Relaxed structures from a DFT study of the ligand transfer O* + SOCl2 → O-SOCl* + Cl*, which hands Cl to a top Sc atom (originally bonded to 5 O) on bare bixbyite Sc2O3(111)

They can include metastable forms and reference structures, such as a clean host or a free molecule. Learned potentials proposed many of the starting structures, and made any amorphous part.

A slab (Cl2O73SSc48), relaxed in r2SCAN+rVV10 with the first 34 atoms held:
124
Lattice="13.8763 0 0 6.9381 12.0172 0 0 0 25" pbc="T T F"
O 6.898 2.085 6
O 8.621 4.931 6
O 5.295 5.001 6
O 10.243 1.831 6.31
O 3.403 2.231 6.31
O 7.169 7.955 6.31
O 14.059 1.939 6.417
O 8.526 10.889 6.417
O 19.044 11.206 6.417
O 15.714 4.765 6.463
O 10.146 8.044 6.463
O 15.769 11.226 6.463
Sc 6.938 4.006 6.727
Sc 1.949 0.896 6.787
Sc 12.126 1.24 6.786
Sc 6.74 9.881 6.786
Sc 5.207 1.409 6.898
Sc 10.053 3.804 6.898
Sc 5.555 6.804 6.898
Sc 8.414 1.132 7.011
Sc 13.979 3.92 7.026
Sc 3.711 4.165 7.011
Sc 8.689 6.721 7.011
Sc 10.282 9.968 7.026
Sc 17.368 10.146 7.026
O 13.538 6.071 7.293
Sc 15.597 6.64 7.262
Sc 11.828 7.207 7.261
O 15.726 8.689 7.293
O 12.365 9.275 7.293
Sc 14.204 10.188 7.261
O 12.027 3.328 7.557
O 18.856 8.752 7.557
O 10.745 11.954 7.557
O 6.601 0.079 7.737
O 10.503 5.677 7.743
O 3.709 6.261 7.743
O 5.37 3.08 7.993
O 8.524 3.111 7.999
O 6.919 5.829 8
O 12.217 0.87 8.788
O 1.576 1.003 8.785
O 7.015 10.147 8.788
O 14.212 3.931 9.039
O 10.171 9.759 9.038
O 17.243 10.342 9.039
O 8.822 0.72 9.198
O 3.149 4.019 9.202
O 8.837 7.28 9.206
O 15.419 6.773 9.28
O 12.035 7.299 9.28
O 14.181 9.959 9.278
Sc 12.384 2.901 9.561
Sc 13.554 5.874 9.607
Sc 15.891 8.803 9.591
Sc 19.057 9.277 9.567
Sc 12.184 9.359 9.606
Sc 10.192 11.858 9.558
Sc 6.941 0 9.78
Sc 13.876 0.005 9.784
Sc 3.479 6 9.786
Sc 10.4 6.012 9.79
Sc 10.621 0.161 10.004
Sc 1.762 2.74 10.005
Sc 8.63 2.662 9.962
Sc 4.925 3.208 9.959
Sc 7.244 6.148 9.977
Sc 8.424 9.122 9.997
O 6.642 2.045 10.278
O 8.78 4.722 10.298
O 5.391 5.233 10.288
O 11.972 4.744 10.371
O 17.66 7.999 10.379
O 11.996 11.295 10.365
O 3.56 1.665 10.522
O 10.642 2.256 10.527
O 6.6 8.097 10.55
O 13.798 1.874 10.78
O 19.228 11.02 10.771
O 8.598 11.153 10.776
O 13.905 6.189 11.571
O 12.29 8.905 11.572
O 15.442 8.946 11.564
O 10.3 6.348 11.84
O 14.217 11.935 11.827
O 17.133 5.778 11.853
O 10.069 0.061 12.013
O 1.962 3.279 12.006
O 8.805 8.698 12.005
O 5.085 3.301 12.202
O 7.243 5.946 12.235
Sc 6.614 1.827 12.299
O 8.446 2.748 12.271
Sc 8.972 4.816 12.319
Sc 5.217 5.32 12.337
Sc 3.449 1.875 12.535
Sc 10.529 2.055 12.542
Sc 17.051 7.872 12.514
Sc 12.123 5.296 12.555
Sc 6.945 8.115 12.58
Sc 12.399 10.891 12.553
Sc 15.265 5.212 12.683
Sc 10.767 8.214 12.689
Sc 15.605 10.618 12.677
Sc 14.073 2.143 12.782
Sc 13.867 8.017 12.84
Sc 8.697 10.803 12.781
Sc 18.866 11.129 12.77
O 1.771 0.823 13.144
O 5.045 0.796 13.096
O 12.288 1.134 13.141
O 10.666 3.976 13.091
O 6.761 10.102 13.112
O 5.083 7.276 13.229
O 10.574 10.195 13.25
O 13.649 4.069 13.26
O 17.419 9.773 13.254
O 15.523 7.036 13.559
O 12.2 7.086 13.568
O 13.917 9.935 13.564
O 6.979 7.569 14.789
Cl 5.343 5.008 14.998
S 5.585 7.248 15.143
Cl 5.927 7.098 17.304

A slab (Cl2O73SSc48), relaxed in r2SCAN+rVV10 with the first 34 atoms held:
124
Lattice="13.8763 0 0 6.9381 12.0172 0 0 0 25" pbc="T T F"
O 6.898 2.085 6
O 8.621 4.931 6
O 5.295 5.001 6
O 10.243 1.831 6.31
O 3.403 2.231 6.31
O 7.169 7.955 6.31
O 14.059 1.939 6.417
O 8.526 10.889 6.417
O 19.044 11.206 6.417
O 15.714 4.765 6.463
O 10.146 8.044 6.463
O 15.769 11.226 6.463
Sc 6.938 4.006 6.727
Sc 1.949 0.896 6.787
Sc 12.126 1.24 6.786
Sc 6.74 9.881 6.786
Sc 5.207 1.409 6.898
Sc 10.053 3.804 6.898
Sc 5.555 6.804 6.898
Sc 8.414 1.132 7.011
Sc 13.979 3.92 7.026
Sc 3.711 4.165 7.011
Sc 8.689 6.721 7.011
Sc 10.282 9.968 7.026
Sc 17.368 10.146 7.026
O 13.538 6.071 7.293
Sc 15.597 6.64 7.262
Sc 11.828 7.207 7.261
O 15.726 8.689 7.293
O 12.365 9.275 7.293
Sc 14.204 10.188 7.261
O 12.027 3.328 7.557
O 18.856 8.752 7.557
O 10.745 11.954 7.557
O 6.594 0.072 7.726
O 10.5 5.682 7.744
O 3.717 6.255 7.766
O 5.37 3.077 7.998
O 8.519 3.122 7.991
O 6.909 5.832 8.004
O 12.229 0.876 8.783
O 1.579 1.01 8.784
O 7.017 10.143 8.783
O 14.207 3.93 9.043
O 10.167 9.758 9.029
O 17.246 10.333 9.036
O 8.813 0.726 9.179
O 3.157 4.021 9.225
O 8.823 7.295 9.194
O 15.429 6.774 9.292
O 12.035 7.298 9.276
O 14.176 9.948 9.274
Sc 12.354 2.894 9.581
Sc 13.556 5.868 9.608
Sc 15.881 8.821 9.618
Sc 19.049 9.287 9.567
Sc 12.186 9.357 9.596
Sc 10.194 11.86 9.554
Sc 6.94 0.003 9.775
Sc 13.874 0.016 9.778
Sc 3.486 5.991 9.801
Sc 10.395 6.021 9.786
Sc 10.612 0.172 9.989
Sc 1.758 2.746 10.01
Sc 8.625 2.672 9.975
Sc 4.948 3.158 9.967
Sc 7.239 6.152 9.962
Sc 8.428 9.142 9.96
O 6.634 2.002 10.313
O 8.762 4.768 10.274
O 5.405 5.193 10.309
O 11.962 4.752 10.373
O 17.66 8.003 10.41
O 11.986 11.281 10.353
O 3.554 1.659 10.527
O 10.623 2.241 10.554
O 6.596 8.107 10.578
O 13.797 1.877 10.784
O 19.257 11.012 10.758
O 8.602 11.154 10.772
O 13.918 6.168 11.571
O 12.284 8.887 11.564
O 15.438 8.981 11.603
O 10.294 6.352 11.841
O 14.208 11.873 11.795
O 17.211 5.813 11.933
O 17.035 12.002 11.931
O 1.974 3.294 12.01
O 8.831 8.698 11.978
O 8.417 2.843 12.122
O 5.109 3.259 12.234
Sc 8.966 4.817 12.307
Sc 5.236 5.202 12.33
O 7.197 5.986 12.288
Sc 6.703 1.732 12.399
Sc 3.454 1.861 12.536
Sc 16.957 7.936 12.493
Sc 7.059 8.142 12.541
Sc 12.391 10.867 12.539
Sc 12.11 5.268 12.552
Sc 10.392 1.981 12.654
Sc 15.262 5.203 12.697
Sc 10.785 8.196 12.693
Sc 18.857 11.132 12.745
Sc 14.035 2.136 12.786
Sc 13.857 8.027 12.838
Sc 15.593 10.734 12.84
Sc 8.706 10.825 12.777
O 1.756 0.828 13.146
O 5.034 0.765 13.076
O 12.257 1.122 13.133
O 10.642 3.951 13.074
O 6.776 10.077 13.114
O 13.651 4.066 13.274
O 17.44 9.75 13.28
O 10.559 10.179 13.251
O 5.039 7.298 13.548
O 15.506 7.041 13.568
O 12.199 7.064 13.566
O 13.869 9.915 13.578
Cl 8.604 0.917 14.428
O 6.996 7.566 14.882
S 5.58 7.207 14.967
Cl 5.562 4.93 15.064

A slab (Cl2O73SSc48), relaxed in r2SCAN+rVV10 with the first 34 atoms held:
124
Lattice="13.8763 0 0 6.9381 12.0172 0 0 0 25" pbc="T T F"
O 6.898 2.085 6
O 8.621 4.931 6
O 5.295 5.001 6
O 10.243 1.831 6.31
O 3.403 2.231 6.31
O 7.169 7.955 6.31
O 14.059 1.939 6.417
O 8.526 10.889 6.417
O 19.044 11.206 6.417
O 15.714 4.765 6.463
O 10.146 8.044 6.463
O 15.769 11.226 6.463
Sc 6.938 4.006 6.727
Sc 1.949 0.896 6.787
Sc 12.126 1.24 6.786
Sc 6.74 9.881 6.786
Sc 5.207 1.409 6.898
Sc 10.053 3.804 6.898
Sc 5.555 6.804 6.898
Sc 8.414 1.132 7.011
Sc 13.979 3.92 7.026
Sc 3.711 4.165 7.011
Sc 8.689 6.721 7.011
Sc 10.282 9.968 7.026
Sc 17.368 10.146 7.026
O 13.538 6.071 7.293
Sc 15.597 6.64 7.262
Sc 11.828 7.207 7.261
O 15.726 8.689 7.293
O 12.365 9.275 7.293
Sc 14.204 10.188 7.261
O 12.027 3.328 7.557
O 18.856 8.752 7.557
O 10.745 11.954 7.557
O 6.602 0.082 7.737
O 10.505 5.676 7.738
O 3.707 6.26 7.736
O 5.371 3.081 7.998
O 8.523 3.11 7.999
O 6.922 5.825 7.996
O 12.217 0.865 8.79
O 1.579 1.001 8.789
O 7.016 10.149 8.791
O 14.213 3.929 9.04
O 10.168 9.763 9.042
O 17.249 10.346 9.041
O 8.822 0.721 9.199
O 3.15 4.017 9.197
O 8.844 7.279 9.203
O 15.413 6.774 9.277
O 12.034 7.299 9.277
O 14.18 9.965 9.278
Sc 12.386 2.9 9.56
Sc 13.552 5.874 9.603
Sc 15.891 8.804 9.601
Sc 19.06 9.267 9.567
Sc 12.183 9.36 9.604
Sc 10.188 11.856 9.564
Sc 6.939 0.002 9.781
Sc 10.405 6.012 9.784
Sc 17.341 6.008 9.779
Sc 6.943 12.016 9.788
Sc 10.623 0.159 9.997
Sc 1.763 2.74 10.006
Sc 8.63 2.66 9.962
Sc 4.923 3.215 9.959
Sc 7.258 6.145 9.959
Sc 8.423 9.121 10.018
O 6.637 2.057 10.288
O 8.785 4.718 10.291
O 5.392 5.243 10.283
O 11.971 4.742 10.368
O 17.659 7.997 10.363
O 11.998 11.299 10.363
O 3.571 1.672 10.525
O 10.643 2.257 10.527
O 6.611 8.079 10.532
O 13.795 1.872 10.781
O 19.243 11.006 10.792
O 8.59 11.156 10.796
O 13.891 6.194 11.567
O 12.291 8.904 11.566
O 15.447 8.944 11.566
O 17.097 5.757 11.824
O 10.302 6.35 11.833
O 14.219 11.942 11.827
O 10.071 0.061 12.006
O 1.956 3.27 12.007
O 8.787 8.716 12.018
Sc 6.612 1.836 12.305
O 8.453 2.743 12.277
O 5.087 3.329 12.269
Sc 8.988 4.81 12.309
Sc 5.203 5.375 12.298
O 7.265 5.926 12.256
Sc 3.451 1.877 12.537
Sc 10.531 2.057 12.539
Sc 17.098 7.855 12.547
Sc 12.409 10.893 12.542
Sc 12.125 5.302 12.554
Sc 6.883 8.016 12.582
Sc 15.256 5.216 12.67
Sc 10.759 8.217 12.679
Sc 15.601 10.61 12.673
Sc 14.076 2.141 12.779
Sc 13.873 8.014 12.838
Sc 8.716 10.787 12.817
Sc 18.825 11.139 12.767
O 1.778 0.824 13.143
O 5.049 0.796 13.099
O 10.672 3.975 13.098
O 5.089 7.257 13.078
O 12.283 1.129 13.154
O 6.719 10.069 13.232
O 10.591 10.206 13.233
O 13.642 4.064 13.255
O 17.403 9.792 13.279
O 15.517 7.019 13.564
O 12.194 7.091 13.566
O 13.916 9.934 13.564
O 7.441 8.023 14.807
S 6.809 9.218 15.388
Cl 8.374 10.612 15.686
Cl 6.69 8.63 17.43

A slab (Cl2O73SSc48), relaxed in r2SCAN+rVV10 with the first 34 atoms held:
124
Lattice="13.8763 0 0 6.9381 12.0172 0 0 0 25" pbc="T T F"
O 6.898 2.085 6
O 8.621 4.931 6
O 5.295 5.001 6
O 10.243 1.831 6.31
O 3.403 2.231 6.31
O 7.169 7.955 6.31
O 14.059 1.939 6.417
O 8.526 10.889 6.417
O 19.044 11.206 6.417
O 15.714 4.765 6.463
O 10.146 8.044 6.463
O 15.769 11.226 6.463
Sc 6.938 4.006 6.727
Sc 1.949 0.896 6.787
Sc 12.126 1.24 6.786
Sc 6.74 9.881 6.786
Sc 5.207 1.409 6.898
Sc 10.053 3.804 6.898
Sc 5.555 6.804 6.898
Sc 8.414 1.132 7.011
Sc 13.979 3.92 7.026
Sc 3.711 4.165 7.011
Sc 8.689 6.721 7.011
Sc 10.282 9.968 7.026
Sc 17.368 10.146 7.026
O 13.538 6.071 7.293
Sc 15.597 6.64 7.262
Sc 11.828 7.207 7.261
O 15.726 8.689 7.293
O 12.365 9.275 7.293
Sc 14.204 10.188 7.261
O 12.027 3.328 7.557
O 18.856 8.752 7.557
O 10.745 11.954 7.557
O 6.602 0.082 7.74
O 10.507 5.675 7.739
O 3.707 6.26 7.737
O 5.37 3.08 7.999
O 8.524 3.108 8
O 6.92 5.825 7.997
O 12.214 0.865 8.79
O 1.58 1.009 8.785
O 7.011 10.152 8.786
O 14.213 3.929 9.04
O 10.173 9.763 9.036
O 17.249 10.345 9.042
O 8.822 0.718 9.206
O 3.151 4.018 9.199
O 8.844 7.274 9.195
O 15.413 6.774 9.278
O 12.034 7.299 9.28
O 14.177 9.963 9.279
Sc 12.385 2.9 9.561
Sc 13.552 5.874 9.604
Sc 15.891 8.803 9.602
Sc 19.06 9.267 9.569
Sc 12.181 9.359 9.61
Sc 10.195 11.862 9.555
Sc 6.938 -0.001 9.785
Sc 13.875 0.003 9.778
Sc 10.405 6.01 9.785
Sc 17.343 6.007 9.781
Sc 10.623 0.155 10.007
Sc 1.763 2.741 10.006
Sc 8.631 2.657 9.964
Sc 4.925 3.217 9.96
Sc 7.258 6.147 9.964
Sc 8.424 9.115 9.998
O 6.636 2.054 10.291
O 8.786 4.716 10.292
O 5.394 5.243 10.284
O 11.971 4.741 10.368
O 17.658 7.996 10.364
O 11.993 11.298 10.371
O 3.571 1.674 10.528
O 10.644 2.254 10.531
O 6.612 8.081 10.533
O 13.795 1.871 10.78
O 19.246 11.007 10.797
O 8.598 11.165 10.767
O 13.892 6.194 11.568
O 12.276 8.91 11.578
O 15.442 8.941 11.566
O 17.102 5.757 11.828
O 10.302 6.343 11.836
O 14.212 11.936 11.833
O 10.075 0.058 12.014
O 1.955 3.268 12.009
O 8.804 8.72 11.976
Sc 6.61 1.832 12.307
O 8.451 2.739 12.279
O 5.088 3.33 12.274
Sc 8.987 4.807 12.311
Sc 5.213 5.38 12.299
O 7.27 5.93 12.252
Sc 3.45 1.881 12.54
Sc 10.533 2.051 12.543
Sc 17.103 7.855 12.547
Sc 12.124 5.298 12.557
Sc 6.888 8.042 12.592
Sc 12.4 10.886 12.56
Sc 15.258 5.217 12.67
Sc 10.749 8.21 12.686
Sc 15.603 10.608 12.672
Sc 14.075 2.139 12.78
Sc 13.872 8.011 12.841
Sc 8.716 10.795 12.752
Sc 18.85 11.126 12.785
O 5.042 0.792 13.102
O 10.672 3.971 13.101
O 5.103 7.264 13.076
O 1.776 0.817 13.152
O 12.287 1.125 13.158
O 6.778 10.092 13.211
O 13.645 4.063 13.257
O 17.405 9.788 13.268
O 10.567 10.189 13.283
O 15.519 7.02 13.565
O 12.194 7.085 13.569
O 13.914 9.932 13.57
O 7.721 7.955 14.742
S 7.545 9.236 15.45
Cl 5.573 9.365 16.024
Cl 8.368 8.797 17.329

A slab (Cl2O73SSc48), relaxed in r2SCAN+rVV10 with the first 34 atoms held:
124
Lattice="13.8763 0 0 6.9381 12.0172 0 0 0 25" pbc="T T F"
O 6.898 2.085 6
O 8.621 4.931 6
O 5.295 5.001 6
O 10.243 1.831 6.31
O 3.403 2.231 6.31
O 7.169 7.955 6.31
O 14.059 1.939 6.417
O 8.526 10.889 6.417
O 19.044 11.206 6.417
O 15.714 4.765 6.463
O 10.146 8.044 6.463
O 15.769 11.226 6.463
Sc 6.938 4.006 6.727
Sc 1.949 0.896 6.787
Sc 12.126 1.24 6.786
Sc 6.74 9.881 6.786
Sc 5.207 1.409 6.898
Sc 10.053 3.804 6.898
Sc 5.555 6.804 6.898
Sc 8.414 1.132 7.011
Sc 13.979 3.92 7.026
Sc 3.711 4.165 7.011
Sc 8.689 6.721 7.011
Sc 10.282 9.968 7.026
Sc 17.368 10.146 7.026
O 13.538 6.071 7.293
Sc 15.597 6.64 7.262
Sc 11.828 7.207 7.261
O 15.726 8.689 7.293
O 12.365 9.275 7.293
Sc 14.204 10.188 7.261
O 12.027 3.328 7.557
O 18.856 8.752 7.557
O 10.745 11.954 7.557
O 6.601 0.081 7.736
O 10.506 5.675 7.736
O 3.708 6.258 7.736
O 5.37 3.082 7.998
O 8.519 3.112 7.994
O 6.921 5.825 7.998
O 12.219 0.869 8.795
O 1.578 1.007 8.792
O 7.01 10.152 8.79
O 14.216 3.923 9.043
O 10.173 9.758 9.037
O 17.244 10.349 9.041
O 8.821 0.721 9.201
O 3.15 4.017 9.205
O 8.842 7.277 9.196
O 15.416 6.771 9.276
O 12.033 7.297 9.277
O 14.18 9.964 9.276
Sc 12.396 2.895 9.567
Sc 13.553 5.873 9.602
Sc 15.89 8.801 9.601
Sc 19.05 9.287 9.565
Sc 12.185 9.361 9.603
Sc 10.192 11.858 9.56
Sc 13.874 0.002 9.805
Sc 3.47 6.007 9.78
Sc 10.406 6.008 9.778
Sc 13.878 12.016 9.781
Sc 8.618 2.661 9.948
Sc 10.627 0.155 10.014
Sc 1.764 2.733 10.016
Sc 4.925 3.217 9.961
Sc 7.259 6.149 9.959
Sc 8.426 9.12 10.002
O 6.635 2.052 10.285
O 8.777 4.722 10.288
O 5.4 5.246 10.287
O 11.971 4.738 10.364
O 17.661 7.997 10.361
O 11.995 11.297 10.366
O 3.577 1.674 10.525
O 10.632 2.264 10.515
O 6.6 8.09 10.523
O 13.802 1.868 10.808
O 19.228 11.022 10.801
O 8.601 11.138 10.769
O 13.894 6.2 11.561
O 12.295 8.906 11.565
O 15.44 8.938 11.561
O 17.108 5.754 11.825
O 10.308 6.341 11.825
O 14.223 11.935 11.823
O 10.077 0.071 12.03
O 1.969 3.266 12.034
O 8.79 8.683 12.006
Sc 6.615 1.829 12.303
O 8.447 2.753 12.267
O 5.104 3.328 12.27
Sc 8.983 4.828 12.305
Sc 5.22 5.377 12.305
O 7.275 5.95 12.272
Sc 3.47 1.863 12.541
Sc 10.479 2.077 12.506
Sc 12.126 5.301 12.547
Sc 17.103 7.844 12.541
Sc 6.834 8.101 12.537
Sc 12.405 10.883 12.554
Sc 15.26 5.224 12.669
Sc 10.764 8.212 12.667
Sc 15.606 10.606 12.667
Sc 14.149 2.162 12.827
Sc 13.876 8.013 12.837
Sc 8.699 10.768 12.773
Sc 18.848 11.107 12.833
O 1.822 0.787 13.095
O 5.064 0.788 13.106
O 10.663 3.98 13.116
O 5.101 7.253 13.097
O 6.756 10.079 13.131
O 12.264 1.197 13.165
O 13.643 4.085 13.244
O 17.412 9.767 13.233
O 10.581 10.18 13.253
O 15.52 7.02 13.562
O 12.194 7.087 13.561
O 13.921 9.932 13.565
O 13.837 1.821 15.181
S 12.396 1.716 15.376
Cl 18.807 11.648 15.626
Cl 12.24 2.152 17.455

A slab (Cl2O73SSc48), relaxed in r2SCAN+rVV10 with the first 34 atoms held:
124
Lattice="13.8763 0 0 6.9381 12.0172 0 0 0 25" pbc="T T F"
O 6.898 2.085 6
O 8.621 4.931 6
O 5.295 5.001 6
O 10.243 1.831 6.31
O 3.403 2.231 6.31
O 7.169 7.955 6.31
O 14.059 1.939 6.417
O 8.526 10.889 6.417
O 19.044 11.206 6.417
O 15.714 4.765 6.463
O 10.146 8.044 6.463
O 15.769 11.226 6.463
Sc 6.938 4.006 6.727
Sc 1.949 0.896 6.787
Sc 12.126 1.24 6.786
Sc 6.74 9.881 6.786
Sc 5.207 1.409 6.898
Sc 10.053 3.804 6.898
Sc 5.555 6.804 6.898
Sc 8.414 1.132 7.011
Sc 13.979 3.92 7.026
Sc 3.711 4.165 7.011
Sc 8.689 6.721 7.011
Sc 10.282 9.968 7.026
Sc 17.368 10.146 7.026
O 13.538 6.071 7.293
Sc 15.597 6.64 7.262
Sc 11.828 7.207 7.261
O 15.726 8.689 7.293
O 12.365 9.275 7.293
Sc 14.204 10.188 7.261
O 12.027 3.328 7.557
O 18.856 8.752 7.557
O 10.745 11.954 7.557
O 6.598 0.077 7.73
O 10.507 5.679 7.732
O 3.709 6.259 7.736
O 5.375 3.075 8.008
O 8.522 3.106 7.991
O 6.915 5.826 7.995
O 12.204 0.864 8.793
O 1.586 1.009 8.781
O 7.013 10.15 8.782
O 14.207 3.93 9.041
O 10.166 9.761 9.033
O 17.253 10.337 9.048
O 8.815 0.71 9.219
O 3.162 4.019 9.198
O 8.839 7.29 9.186
O 15.418 6.788 9.29
O 12.035 7.297 9.272
O 14.174 9.955 9.287
Sc 12.355 2.882 9.586
Sc 13.551 5.868 9.596
Sc 19.056 9.289 9.558
Sc 12.179 9.358 9.591
Sc 10.188 11.863 9.556
Sc 15.887 8.837 9.655
Sc 6.922 0.017 9.772
Sc 13.875 0.008 9.771
Sc 3.474 5.995 9.759
Sc 10.404 6.016 9.77
Sc 7.26 6.149 9.945
Sc 10.622 0.144 10.046
Sc 1.766 2.743 9.991
Sc 8.626 2.66 9.978
Sc 4.95 3.193 9.98
Sc 8.427 9.126 9.995
O 8.781 4.754 10.249
O 6.623 2.024 10.33
O 5.402 5.233 10.302
O 11.961 4.736 10.367
O 17.66 7.988 10.374
O 11.978 11.287 10.357
O 3.569 1.678 10.529
O 6.595 8.09 10.514
O 10.622 2.201 10.597
O 13.809 1.877 10.763
O 19.278 11.022 10.799
O 8.598 11.152 10.771
O 13.887 6.201 11.559
O 12.277 8.89 11.554
O 15.557 9.053 11.675
O 17.1 5.748 11.827
O 10.311 6.345 11.821
O 14.19 11.896 11.799
O 1.953 3.281 12
O 8.779 8.684 11.996
O 8.429 2.841 12.111
O 17.097 11.902 12.056
O 5.112 3.329 12.32
Sc 8.979 4.824 12.277
Sc 5.239 5.366 12.312
O 7.263 5.965 12.279
Sc 6.666 1.795 12.417
Sc 3.456 1.883 12.54
Sc 12.102 5.282 12.549
Sc 17.053 7.727 12.471
Sc 6.838 8.101 12.517
Sc 12.335 10.876 12.525
Sc 10.366 2.016 12.674
Sc 15.229 5.2 12.666
Sc 10.753 8.198 12.667
Sc 14.093 2.174 12.758
Sc 13.859 8.021 12.838
Sc 8.685 10.783 12.77
Sc 15.456 10.787 12.842
Sc 18.983 11.311 12.826
O 1.763 0.819 13.132
O 5.023 0.775 13.068
O 12.296 1.219 13.088
O 10.64 3.955 13.096
O 5.065 7.294 13.08
O 6.753 10.077 13.135
O 13.637 4.08 13.262
O 10.546 10.172 13.25
O 15.504 7 13.557
O 12.192 7.08 13.558
O 13.808 9.921 13.575
O 17.351 9.626 13.686
Cl 8.502 0.983 14.417
S 17.957 9.715 15.119
O 18.601 11.042 15.115
Cl 16.19 9.935 16.235

A slab (Cl2O73SSc48), relaxed in r2SCAN+rVV10 with the first 34 atoms held:
124
Lattice="13.8763 0 0 6.9381 12.0172 0 0 0 25" pbc="T T F"
O 6.898 2.085 6
O 8.621 4.931 6
O 5.295 5.001 6
O 10.243 1.831 6.31
O 3.403 2.231 6.31
O 7.169 7.955 6.31
O 14.059 1.939 6.417
O 8.526 10.889 6.417
O 19.044 11.206 6.417
O 15.714 4.765 6.463
O 10.146 8.044 6.463
O 15.769 11.226 6.463
Sc 6.938 4.006 6.727
Sc 1.949 0.896 6.787
Sc 12.126 1.24 6.786
Sc 6.74 9.881 6.786
Sc 5.207 1.409 6.898
Sc 10.053 3.804 6.898
Sc 5.555 6.804 6.898
Sc 8.414 1.132 7.011
Sc 13.979 3.92 7.026
Sc 3.711 4.165 7.011
Sc 8.689 6.721 7.011
Sc 10.282 9.968 7.026
Sc 17.368 10.146 7.026
O 13.538 6.071 7.293
Sc 15.597 6.64 7.262
Sc 11.828 7.207 7.261
O 15.726 8.689 7.293
O 12.365 9.275 7.293
Sc 14.204 10.188 7.261
O 12.027 3.328 7.557
O 18.856 8.752 7.557
O 10.745 11.954 7.557
O 6.598 0.076 7.73
O 10.507 5.679 7.733
O 3.709 6.259 7.734
O 5.375 3.075 8.008
O 8.522 3.107 7.992
O 6.915 5.826 7.996
O 12.205 0.863 8.794
O 1.585 1.009 8.781
O 7.013 10.15 8.783
O 14.208 3.931 9.04
O 10.165 9.761 9.032
O 17.254 10.337 9.047
O 8.814 0.71 9.218
O 3.162 4.019 9.197
O 8.839 7.289 9.188
O 15.418 6.79 9.29
O 12.036 7.296 9.272
O 14.174 9.955 9.287
Sc 12.354 2.883 9.585
Sc 13.553 5.868 9.598
Sc 19.059 9.288 9.556
Sc 12.179 9.358 9.591
Sc 10.188 11.863 9.556
Sc 15.887 8.84 9.654
Sc 6.922 0.017 9.772
Sc 13.875 0.009 9.773
Sc 3.474 5.993 9.755
Sc 10.405 6.015 9.772
Sc 7.261 6.149 9.947
Sc 10.621 0.143 10.045
Sc 1.765 2.744 9.991
Sc 8.626 2.659 9.979
Sc 4.949 3.193 9.98
Sc 8.427 9.125 9.998
O 6.622 2.026 10.33
O 8.782 4.753 10.251
O 5.402 5.234 10.301
O 11.964 4.737 10.369
O 17.661 7.988 10.368
O 11.977 11.287 10.355
O 3.568 1.679 10.528
O 6.595 8.089 10.516
O 10.622 2.201 10.594
O 13.81 1.879 10.76
O 19.277 11.017 10.802
O 8.598 11.152 10.772
O 13.894 6.201 11.563
O 12.276 8.889 11.552
O 15.565 9.061 11.675
O 17.099 5.754 11.822
O 10.312 6.343 11.824
O 14.185 11.9 11.799
O 1.952 3.285 12
O 8.779 8.682 11.997
O 17.091 11.898 12.049
O 8.43 2.837 12.115
O 5.11 3.332 12.319
Sc 8.981 4.82 12.28
Sc 5.24 5.367 12.311
O 7.263 5.963 12.282
Sc 6.664 1.795 12.418
Sc 17.061 7.732 12.45
Sc 3.454 1.885 12.54
Sc 6.839 8.102 12.521
Sc 12.331 10.877 12.523
Sc 12.105 5.281 12.551
Sc 10.369 2.009 12.671
Sc 15.233 5.203 12.672
Sc 10.754 8.197 12.669
Sc 14.089 2.17 12.756
Sc 13.861 8.026 12.839
Sc 8.684 10.785 12.771
Sc 18.972 11.278 12.826
Sc 15.45 10.796 12.85
O 1.762 0.822 13.131
O 5.02 0.777 13.068
O 12.296 1.201 13.071
O 10.645 3.949 13.093
O 5.061 7.298 13.076
O 6.755 10.078 13.131
O 10.545 10.172 13.249
O 13.64 4.079 13.265
O 15.521 7.016 13.557
O 12.197 7.079 13.557
O 13.802 9.921 13.567
O 17.395 9.704 13.703
Cl 8.508 0.967 14.423
S 17.505 9.471 15.246
Cl 18.736 11.328 15.586
O 16.224 9.751 15.836
